Y8Sc7MoO24 in P-1, (010) surface by DFT (r2SCAN) (remark: may be polar) → E_surf 1.65 J/m2
Zn2SiSe4 in I-4 by r²SCAN+rVV10 → net spin moment 0.00 μB per atom